LaZrIr2Zn (space group I-4m2) | r2SCAN | ωp 3.48 eV | rms electron group velocity at EF 4.41 ×10⁵ m/s | ρ0λ product 19.1 ×10⁻¹⁶ Ω m² | smallest intraband plasma frequency 3.41 eV | largest intraband plasma frequency 3.62 eV | ρλ product along the best axis 17.7 ×10⁻¹⁶ Ω m²